Simulation summary

Calculations on Ni<sub>Zn</sub> in tetragonal La<sub>2</sub>FeZnC (lanthanum iron zinc carbide) in P4/mmm, no. 123 (1-in-6 replacement) with HISS yield a spin polarisation in the vicinity of the Fermi level of 11.37 % and a largest local magnetic moment (spin contribution) of 2.837 Bohr magnetons.